Computed values

Q: What does HSE06 hybrid DFT give for delafossite PdCoO2 (sheared by +4.5% between the [1-100] and [0001] axes)?
A: The density of states within about 0.2 eV of the Fermi level is 0.077 states/eV per atom, the energy relative to the unstrained cell is 4.414 meV/atom and the shear stress is 3.103 GPa.

Task: estimate the HSE06 hybrid DFT result for Nb5C4N (space group No. 166) (external pressure of 2.5 GPa).
Answer: density of states within about 0.2 eV of the Fermi level 0.349 states/eV per atom

Q: What does optB86b-vdW give for Ag2AlGaO4 (space group No. 10)?
A: The volume is 11.6 Å³/atom.

Task: estimate the DD-PBE0 result for KYbBr3 (space group No. 221) (remark: 4f levels left out).
Answer: calculated band gap 6.45 eV

Task: estimate the DFT (PBEsol) result for ordered InP0.5As0.5 (space group No. 6) ((100) plane strained biaxially by +0.5%).
Answer: energy relative to the unstrained cell 0.457 meV/atom and mean in-plane stress, positive in tension 0.518 GPa

Task: estimate the MACE-MPA-0 (machine-learned potential) result for Sr2BaAsPO8 (space group No. 160).
Answer: shear modulus (Hill average) 35.11 GPa, Young's modulus (Hill average) 92.10 GPa, elastic constant C11 125.4 GPa, elastic constant C12 55.97 GPa, elastic constant C13 53.25 GPa and elastic constant C33 161.6 GPa

Q: What does r2SCAN meta-GGA give for Mo4WAl (space group C2/m) (-2% biaxial strain in the (001) plane)?
A: The longest distance from Mo to its first shell of neighbours is 3.254 Å and the strain normal to the (001) plane is 1.714 %.

Task: estimate the PBEsol+SOC result for UFe2Ge2 (space group No. 139) (remark: doubtful).
Answer: density of states within about 0.2 eV of the Fermi level 1.273 states/eV per atom and largest spin moment on one atom 0.017 μB